InVO4-V, substitutional Se on the In site, 1 in 8 by r2SCAN+rVV10 => total spin moment ms of the cell 1 Bohr magnetons, max. atomic spin moment ms 0.733 Bohr magnetons
RhTe6Cl3 (R-3c), substitutional S on the Cl site, 1 in 12 by rVV10 (remark: doubtful) => total spin moment ms of the cell 0.116 Bohr magnetons, max. atomic spin moment ms 0.017 Bohr magnetons
CrSnO2 (R-3m), substitutional N on the O site, 1 in 14 by HISS (remark: doubtful) => total spin moment ms of the cell 20.93 Bohr magnetons
Na2MnSiSe4 (P-4), neutral Si-on-Mn antisite defect (site 2 of 2), 32-atom cell by r2SCAN => total spin moment ms of the cell 5 Bohr magnetons, max. atomic spin moment ms 4.412 Bohr magnetons
Na3Ca3AlSb4 (P63mc), neutral H interstitial defect, 44-atom cell by PBEsol (remark: doubtful) => total spin moment ms of the cell 0.449 Bohr magnetons, max. atomic spin moment ms 0.020 Bohr magnetons
NaAg2AlF6 (R-3), neutral H interstitial defect, 30-atom cell by r2SCAN => total spin moment ms of the cell 1 Bohr magnetons, max. atomic spin moment ms 0.239 Bohr magnetons
ordered Mg0.4Cd0.6Se (Cm), substitutional Sb on the Se site (site 1 of 5), 1 in 15 by r2SCAN => total spin moment ms of the cell 1 Bohr magnetons, max. atomic spin moment ms 0.304 Bohr magnetons
Mg2CdZnTe4 (I-42m), Sb substituting for Cd, 1 in 4 by PBEsol (remark: doubtful) => total spin moment ms of the cell 0.250 Bohr magnetons, max. atomic spin moment ms 0.076 Bohr magnetons